DFT results

Re5W3Zr4 (R-3m, rhombohedral), (10-14)-oriented surface | DFT-r2SCAN | surface energy γ 3.13 J/m^2